Simulation summary

- La₅As₄Bi (I4/mmm, no. 139), (110) slab, d_slab = 9.3 Å: DFT-HSE06 theoretical band gap 0.00 eV
- YSc₂Te₄ (C2/m, no. 12), (001) slab, d_slab = 6.4 Å: HSE03 theoretical band gap 0.00 eV
- Fe₄CoAl₂ (R-3m, no. 166): DFT-HSE06 theoretical band gap 0.00 eV
- Au₅Ag₆Ga, (001) surface slab, t_film ≈ 12 Å, surface ∥ parent {110}_tet, In replacing the outermost Ag: BEEF-vdW theoretical band gap 0.00 eV